First-principles data

## triclinic AgAuCuIn4 [P1, No. 1]
PBEsol results
volume: 21 Å³/atom